Computed values

gaseous CoO(OH)⁺ (quartet, cation of: hydroxooxocobalt) was studied in PBE0-D3(BJ)//ωB97X-D3(BJ) (remark: a ground state's spin is unsure), where its electronic energy of the sextet relative to the quartet equals 0.13 eV.

gaseous OsI (name: osmium monoiodide) was studied in r²SCAN-D4//ωB97X-D3(BJ) (remark: an electronic state is unsure), where its electronic energy of the sextet relative to the quartet equals 0.33 eV.

Within ωB97M-V//ωB97X-D3(BJ), gaseous WCp (name: (cyclopentadienyl)tungsten) (remark: a ground state's spin is unsure; a structure keeps a stray imaginary mode) is found to have an electronic energy of the sextet relative to the quartet of 0.01 eV.

gaseous Mo(OH)2⁻ (quartet, anion of: dihydroxomolybdenum) was studied in r²SCAN-D4//ωB97X-D3(BJ), where its electronic energy of the sextet relative to the quartet equals 0.04 eV.

gaseous MoO⁻ (quartet, anion of: molybdenum monoxide) was studied in ωB97M-V//ωB97X-D3(BJ) (remark: a ground state's spin is unsure), where its electronic energy of the sextet relative to the quartet equals 0.18 eV.

gaseous Fe(C4H6)⁻ (quartet, anion of: (butadiene)iron) was studied in PBE0-D3(BJ)//ωB97X-D3(BJ) (remark: a ground state's spin is unsure), where its electronic energy of the sextet relative to the quartet equals 0.06 eV.